bixbyite In2O3 (space group Ia-3), substitutional Co impurity at the In site, charge 0, spin 2, on the In site with 6 O at a mean 2.18 Å, about S6 symmetry, nucleus: In with 6 O at 2.13 to 2.23 Å, 3.31 Å from the atom with the most spin, mean of 6 alike by PBEsol on HSE06 geometries => NQCC of ¹¹⁵In 108 MHz, ∫(ρ↑ − ρ↓) dV over the atom's Voronoi cell 0.003 electrons
a Si dangling bond (backed by two C and one N) near the interface of nitrided SiO2 on 4H-SiC(11-20), 0.6 Å into the 4H-SiC from interface 1, total charge 0, reaction: Si• + HCl → Si-Cl + H by LC-ωPBE + transition-state theory with a kT/h prefactor (remark: one path at one site in one model; the products have a lower arrangement; not checked against measurements) => zero-point-corrected log10 of the reverse reaction rate in s⁻¹ at 125 °C 6.5, zero-point-corrected log10 of the reverse reaction rate in s⁻¹ at 400 °C 9.3